| crystal | space group | case | method | result |
|---|---|---|---|---|
| ZnSnSe2 | #156 | under an applied pressure of 2 GPa | LC-ωPBE | theoretical band gap 4.44 eV |
| Rb3AgNa2Li2Te4 | Fmm2 | - | HSE06 | theoretical smallest direct gap 1.719 eV; hole mass (harmonic mean over directions) 0.684 m_e |
| Au3Ni4In2 | C2/m | +2% biaxial strain in the (001) plane | AM05 | theoretical band gap 0.00 eV |
| BiZr2Y2Sb | #63 | - | r²SCAN | lattice constant a 6.088 Å; lattice constant b 16.82 Å; lattice constant c 6.089 Å; density 7.361 g/cm³; mean distance to the nearest neighbour 3.092 Å |